DFT results

LAK predicts that Ag2CdGeS2Se2 [Fmm2, #42] has a theoretical minimum direct band gap of 0.869 eV. hybrid DFT (HSE06) gives InGa2AlAs4 [Cm] (on the lattice of InGa2AlP4) a theoretical minimum direct band gap of 2.056 eV. hybrid DFT (HSE06) predicts that YInF6 [Fm-3m] has a theoretical minimum direct band gap of 8.278 eV. hybrid DFT (HSE06) predicts that Pt2Cu2AsPS4 [Cm, #8] (at 12 GPa) has a theoretical minimum direct band gap of 1.502 eV. hybrid DFT (HSE06) predicts that YSF [Pnma, #62] has a theoretical minimum direct band gap of 3.993 eV. DFT (PBEsol) predicts that BaAcGaO4 [I4mm, #107] has a theoretical minimum direct band gap of 3.134 eV. PBE0 predicts that Ga4P3As [Amm2, #38] has a theoretical minimum direct band gap of 2.827 eV. DD-RSH-CAM gives CsRbLi4F6 [Cmmm, #65] a theoretical minimum direct band gap of 12.98 eV. TASK predicts that In2Al5As6Sb [R3m, #160] has a theoretical minimum direct band gap of 0.840 eV. optB88-vdW gives RbAg2AuS2 [C2/m, #12] (+0.8% biaxial strain in the (010) plane) (remark: doubtful: it relaxed to a cell whose proportions differ from the given one's by over 8%) a theoretical minimum direct band gap of 2.139 eV. DFT (r2SCAN) predicts that Al3NAs2 [I-4m2, #119] has a theoretical minimum direct band gap of 0.663 eV. DFT (r2SCAN) gives BaTiN2 [P4/nmm, #129] (on the lattice of BaHfN2) a theoretical minimum direct band gap of 1.319 eV. HSEsol+SOC predicts that GaAl3P2Sb2 [Cm, #8] has a theoretical minimum direct band gap of 1.333 eV and a m_h* (harmonic average over directions) of 0.225 m_e. DFT (PBEsol) gives SiN2 [Pa-3, #205] a theoretical minimum direct band gap of 5.679 eV. evGW0@r2SCAN predicts that Cs2SrMgBr6 [Fm-3m, #225] has a theoretical minimum direct band gap of 6.892 eV. hybrid DFT (HSE06) gives Cs2TlInI4 [P2/m, #10] a theoretical minimum direct band gap of 3.417 eV. DD-r2SCANH gives rock-salt SrO a theoretical minimum direct band gap of 6.204 eV. Experimentally, it has a smallest direct gap of 5.79 eV (NaCl type, single crystal, 2 K, direct gap at X point). hybrid DFT (HSE06) predicts that Sc2InAl3N6 [P-3m1, #164] (+0.8% biaxial strain in the (0001) plane) has a theoretical minimum direct band gap of 3.303 eV, an E_strained − E_unstrained of 2.163 meV/atom and an average of the two in-plane principal stresses (tension taken as positive) of 4.523 GPa. RS-DDH predicts that SrAg6F8 [R-3] (+3% uniaxial strain along [1-100]) has a theoretical minimum direct band gap of 3.451 eV. PBE0 predicts that AlB2P2As [Imm2] (at 5 GPa) has a theoretical minimum direct band gap of 1.710 eV. HLE16 gives Ca2Y2AgAuTe6 [Amm2] (-2% biaxial strain in the (001) plane) a theoretical minimum direct band gap of 1.194 eV. r2SCAN50 gives LiTiNO [P-6m2] a theoretical minimum direct band gap of 4.481 eV. DFT (r2SCAN) gives rhombohedral LaGaO3 [R-3c, #167] (-3% uniaxial strain along [0001]) a theoretical minimum direct band gap of 4.508 eV. In the lab, unstrained LaGaO3 (orthorhombic perovskite, Pnma) shows a band gap of 4.4 eV. hybrid DFT (HSE06) predicts that LaCu4In [F-43m] has a theoretical minimum direct band gap of 0.617 eV.